Q: What does r²SCAN+rVV10//rev-vdW-DF2 give for C$_2$H$_5$(ads) on W(110) (remark: the same calculation in rev-vdW-DF2 missed its lab check)?
A: The E$_f$ (vs. CH$_4$(g), H$_2$(g)) is 0.28 eV.

Task: estimate the ωB97M-V//ωB97X-D3(BJ) result for the gas-phase dissociation AlMe2(NCO) → AlMe2 + NCO (remark: not checked against measurements).
Answer: energy required to break the bond at T = 0 K 5.53 eV

Q: What does r2SCAN give for N on O's site in amorphous In-Ga-Zn oxide (In:Ga:Zn = 5:1:3) (at an O site originally bonded to In at 2.07 Å, Zn at 2.15 Å, In at 2.23 Å, In at 2.34 Å) (remark: a learned potential made the glass; not checked against measurements, and a related check on crystals missed; a single hole may be bound too weakly; one site in one model; may include the glass's own relaxation; in a larger cell the conduction band may take its electrons)?
A: The effective Hubbard correlation energy U of the defect is 0.70 eV.

Q: What does ωB97M-V/SMD//B3LYP-D4 with 12 explicit outer waters give for aqueous [Sr(NO3)(H2O)8]⁺ (capped square antiprismatic, singlet, ligand bound by 1 O; ligand, in any protonation state: nitrate)?
A: The summed IAO partial charge of the outer waters is 0.30 e.

Q: What does r²SCAN+rVV10//rev-vdW-DF2 give for the loss of one N atom from adsorbed CCN to the Al/Ir-terminated IrAl(110) surface, leaving C2* and N* (remark: the same calculation in rev-vdW-DF2 missed its lab check)?
A: The activation barrier relative to the adsorbed reactant is 1.91 eV.

Q: What does r²SCAN+rVV10 give for a freestanding (010) film of orthorhombic TiO$_2$ (brookite, space group Pbca) with a thickness of 7 cation layers (Miller indices referred to a 9.2 × 5.4 × 5.1 Å cell, clean surface) (remark: the same calculation in HSE06 missed its lab check; the k-mesh can miss a band edge)?
A: The ionisation potential from the bulk valence band maximum averaged over the two faces is 7.45 eV.

Q: What does r²SCAN-D4/SMD//B3LYP-D4 give for the wet-etch step in which aqueous F⁻ breaks the Si-O bond of SiH$_2$(OH)-OSiH$_3$ (a cluster representing HSQ) (associative pathway, 3 additional explicit waters, etchant concentration 1 mol/L) (remark: this method missed its lab check; no saddle was found, so a constrained structure stands in for it)?
A: The Gibbs energy of the Si–O cleavage transition state (TS2) at 25 °C measured from the reactants at infinite separation is 49.6 kJ/mol.

Q: What does HSE06 on r²SCAN geometries (VASP) give for interstitial gold at an extrinsic stacking fault (ESF) on the (111) plane of germanium (Fd-3m) (net charge +1, measured from its minimum-energy position in the bulk) (remark: not checked against measurements; the reference site may not be converged)?
A: The E$_{seg}$ (1.7 Å from the fault midplane, coordinated by 6 Ge) is -0.113 eV.

Task: estimate the harmonic transition-state theory on RPBE//rev-vdW-DF2 result for the reaction Si2H6* → 2 SiH3* on Si-terminated tetragonal MoSi2(112) precovered with 7.3 O per nm² (lateral cell area: 1.24 nm²) (remark: the surface itself rearranges; the layer rearranges into a lower form than its reference; the layer has a lower arrangement that the search missed; counts from the reactant's rearranged layer; may include a further rebuilding of the surface; DFT didn't follow the whole path; the reactant is unbound in this method, so this means little).
Answer: log10 of the forward rate constant in s⁻¹ at 200 °C 5.2, log10 of the forward rate constant in s⁻¹ at 300 °C 6.4 and log10 of the forward rate constant in s⁻¹ at 400 °C 7.2

Task: estimate the LAK on r²SCAN geometries result for an O atom (bonded to 3 In and 1 Zn; 3.91 Å from the defect) at an O vacancy (charge +2; the missing O was bonded to 1 In and 3 Zn; nearest metals Zn at 2.3 Å, Zn at 2.3 Å, Zn at 2.5 Å, In at 2.5 Å and Zn at 3.0 Å) in a-In-Zn-O (cation ratio In:Zn = 1:1) (remark: such values missed their lab check; a learned potential made the glass).
Answer: ¹⁷O quadrupolar coupling constant C_Q 1.59 MHz

Q: What does r2SCAN give for an O atom (bonded to 3 In and 1 Zn; 2.84 Å from the defect) at an O vacancy (charge +2; the missing O was bonded to 4 In; nearest metals In at 2.3 Å, In at 2.3 Å, In at 2.5 Å, In at 2.6 Å and Ga at 3.7 Å) in amorphous 4:1:1 indium-gallium-zinc oxide (remark: not checked against measurements; a learned potential made the glass; without the cell's charged background, about 0.2 eV higher per unit of positive charge; with the core hole its sign may differ)?
A: The initial-state ΔBE(O 1s) vs. the O mean in the defect-free film is 0.70 eV and the O 1s binding energy shift in the initial-state approximation, relative to the same atom without the defect is 0.41 eV.

Task: estimate the LDA result for the anatase polymorph of TiO$_2$ doped substitutionally with 1 Be (for Ti) and interstitially with 2 H per 16 formula units (space group P1, fully optimized lattice, most stable atomic arrangement found, axes referred to ideal anatase with a ≤ b) (remark: the same calculation in PBEsol on the r2SCAN+rVV10 structure missed its lab check).
Answer: aa component of the electronic dielectric tensor 6.55, ε^∞_bb 6.61 and high-frequency dielectric constant along c 5.90

Task: estimate the PBEsol + Kubo-Greenwood result for randomly placed C atoms on Si sites in NiSi2 (Fm-3m) (12.1 per 100 lattice sites, or 18% of the Si sites, atoms at rest, averaged over directions) (remark: not checked against measurements; the lattice partly rebuilt itself on relaxing; a cell changed shape, which a film might not allow; not fully relaxed).
Answer: residual (zero-temperature) resistivity 183 uOhm cm and ratio of residual resistivity ρ$_0$ to defect content 15 μΩ cm per % of sites

Q: What does r2SCAN give for wurtzite GaN doped with 8.33% Sc on the cation sites (σ = 0, monodomain, single SQS configuration, Ga$_{44}$Sc$_4$N$_{48}$) (remark: not checked against measurements)?
A: The piezoelectric tensor element e33 is 0.92 C/m², the piezoelectric tensor element e31 is -0.44 C/m², the piezoelectric tensor element e15 is -0.27 C/m² and the thin-film piezoelectric stress constant e31,f (clamped) is -0.71 C/m².

Task: estimate the r²SCAN+rVV10 result for MoO2Br2 adsorbed on a full inhibitor layer of acetic acid (bound by AcOH + OH* → C2H3O2* + H2O; 5.4 per nm²) on amorphous Al2O3 with 7.2 OH per nm² (1.11 nm² cell) (remark: one patch of a glass that a learned potential made; the reference layer relaxed to a lower form; the slab has a lower form).
Answer: smallest separation between an Mo atom of the molecule and an O atom of an inhibitor 2.18 Å, Δz of the precursor's Mo from the undisturbed layer's top heavy atom, positive above it 1.4 Å and net QTAIM (Bader) charge of the adsorbed species -0.08 e

Q: What does a collision-limit estimate on PBE0-D3(BJ) give for the gas-phase reaction GaCl2(Me-amd) → GaCl(Me-amd) + Cl (Me-amd: N,N'-dimethylacetamidinato) (remark: not checked against measurements)?
A: The log₁₀ of the upper-bound high-pressure-limit rate coefficient in s⁻¹ at 200 °C is -30.9, the log₁₀ of the upper-bound high-pressure-limit rate coefficient in s⁻¹ at 300 °C is -22.6 and the log₁₀ of the upper-bound high-pressure-limit rate coefficient in s⁻¹ at 400 °C is -16.7.

Q: What does r²SCAN+rVV10 give for Hf$_{0.5}$Zr$_{0.5}$O$_2$ (polar orthorhombic Pca2₁) doped with Y on 18.8% of the cation sublattice and charge-balanced by vacancies on 4.69% of O sites (fully relaxed Hf$_{13}$Zr$_{13}$Y$_6$O$_{61}$ supercell, one special quasi-random structure) (remark: the polar phase is strongly distorted; a more distorted form of the stress-free polar phase is lower)?
A: The average AIM (Bader) charge of Y is 2.24 e, the average AIM (Bader) charge of Hf is 2.71 e, the average AIM (Bader) charge of Zr is 2.68 e and the average AIM (Bader) charge of O is -1.37 e.

Q: What does PBEsol give for the Σ59 (553)[1-10] symmetric tilt grain boundary in rock-salt TaC (remark: not checked against measurements)?
A: The work of separation per unit area is 5.77 J/m².

Task: estimate the ωB97M-V/SMD//B3LYP-D4 with no outer waters result for aqueous [Zn(OH)2(H2O)3] (distorted trigonal bipyramidal, singlet).
Answer: E(HOMO) -9.978 eV, E$_{LUMO}$ (possibly a diffuse state) 0.637 eV, ΔE$_{solv}$ (continuum model) -187.9 kJ/mol and molecular electric dipole moment 10.64 D

Task: estimate the HSE06 result for a hydrogen atom occupying a nitrogen lattice site in cubic boron nitride.
Answer: emission FWHM at room temperature for hole capture in charge state +1 0.95 eV

Task: estimate the detailed balance with unit sticking on RPBE//rev-vdW-DF2 result for cyclo[C(CCH$_2$)CHCHCHCH]/δ-Ni$_2$Si(100), Ni-terminated (axes b < a < c) (remark: the same calculation in rev-vdW-DF2 missed its lab check on binding energies).
Answer: common logarithm of the desorption rate coefficient k$_{des}$ in s⁻¹ at 200 °C 5.2, common logarithm of the desorption rate coefficient k$_{des}$ in s⁻¹ at 300 °C 7.6 and common logarithm of the desorption rate coefficient k$_{des}$ in s⁻¹ at 400 °C 9.3

Task: estimate the optB88-vdW//rev-vdW-DF2 result for dissociation of adsorbed SiHBr$_3$ into SiHBr$_2$* and Br* on Si-terminated Mo$_3$Si(110) (remark: the same calculation in rev-vdW-DF2 missed its lab check; it probably has a faster way to split; DFT didn't follow the whole path).
Answer: activation barrier relative to the adsorbed reactant 0.00 eV and apparent activation energy relative to the gas-phase reactant -0.66 eV

Task: estimate the TASK result for a Si3≡C• dangling bond near the SiO$_2$/4H-SiC(1-100) interface (0.4 Å from interface 1, 4H-SiC side) (remark: one site in one model; shallow levels aren't counted).
Answer: equilibrium defect charge at E$_F$ − E$_V$ = 0, referenced to the 4H-SiC valence band 0.00 e and stable defect charge in the n-type limit (E$_F$ = E$_{CBM}$) of 4H-SiC -1 e

Q: What does harmonic transition-state theory on rev-vdW-DF2 give for IrF$_6$* → IrF$_5$* + F* on Ir(111) precovered with 9.7 F/nm² (lateral cell area: 1.03 nm²) (remark: this method missed its lab check on clean surfaces' barriers; may be too fast, as any rise to the separated fragments isn't counted)?
A: The log10 of the forward rate constant in s⁻¹ at 200 °C is 7.5, the log10 of the forward rate constant in s⁻¹ at 300 °C is 8.4, the log10 of the forward rate constant in s⁻¹ at 400 °C is 9.1 and the log10 of the unblocked reaction probability per gas-surface encounter at 300 °C (no blocking by the layer) is 0.0.